Calculated properties

Formula, Space group, Case, Functional, Remark, Result
AlRu, Pm-3m, "vacancy-mediated migration of Zr, on Al's site, paired with a vacancy of Al", optB86b-vdW on r2SCAN geometries, not checked against measurements; a structure wasn't relaxed in its final electronic state; an upper bound; activation energies built on it missed their lab check, migration barrier (in all three dimensions) 3.07 eV; top of the highest hop in which the guest moves (above the lowest guest-vacancy pair) 3.04 eV
HfO2, Pca21, "F on O's site next to Mg on Hf's site, charge 0, spin 1/2, on the O site with 3 Hf at a mean 2.10 Å, about C1 symmetry, nucleus: Hf with 7 O at 2.02 to 2.27 Å, 2.27 Å from the atom with the most spin", hybrid DFT (HSE06), this charge is never the stable one; the electron may be partly the host's own, net spin on the atom (in its Voronoi cell) -0.011 electrons; net p spin on the atom (in its PAW sphere) -0.001 electrons; net d spin on the atom (in its PAW sphere) -0.011 electrons
Ru(10-10) + 8.7 I/nm² (adsorbed on the bare surface), -, "removal of one surface atom as RuI(g), 0.92 nm² cell", r2SCAN+rVV10, not checked against measurements; an upper bound; its electronic state is in doubt; r2SCAN+rVV10's magnetism here may be an artefact, "removal energy (at the easiest site found, with any ligands taken from the surface) 6.88 eV"
polar orthorhombic Pca21 phase of HfO2 with sulfur on 1.56% of the anion sites, -, "stress-free, Hf32O63S cell, lowest unconstrained path found for polarization reversal in 32 formula units", r2SCAN+rVV10, not checked against measurements, switching barrier 47.9 meV per formula unit
non-crystalline In-Ga oxide of metal composition In:Ga = 1:1, -, "O atom (bonded to 3 In at 2.05 to 2.13 Å), defect-free, quenched sample 7", HSE06 on r2SCAN geometries, such values missed their lab check; a learned potential made the glass, quadrupole coupling C_Q of ¹⁷O 5.33 MHz
gas-phase abstraction MoH2(EtCp)2 + CH3 → MoH(EtCp)2 + CH4, -, -, r2SCAN-D4//ωB97X-D3(BJ), the same calculation in ωB97M-V missed its lab check on activation energies, "activation enthalpy at 298 K (from separated reactants, doublet path) -0.8 kJ/mol"
O-site F in amorphous Ga-Zn mixed oxide ([Ga]:[Zn] = 5:1), -, "at an O site originally bonded to Ga at 1.85 Å, Ga at 1.85 Å, Ga at 1.89 Å", DD-PBE0, "a learned potential made the glass; not checked against measurements; one site in one model; one of its charges may have a lower form; the ion has left its site, so it's more like an interstitial near a neutral vacancy; it settled at another place or with other bonds", transition level below conduction band (+1/-1) 0.65 eV
first intermediate in the aqueous cleavage of the Si-N bond of Si(NH2)2-NH in the ring Si(NH2)2NH(SiH2NH) (a cluster model of silicon nitride) by water (helped by H3PO4), -, "3 further explicit waters, etchant at 1 mol/L, associative path; at this point: adduct", ωB97M-V/SMD//B3LYP-D4, -, Si-N Wiberg bond order (bond to the leaving group) 0.72; Si-O Wiberg bond order (new bond) 0.40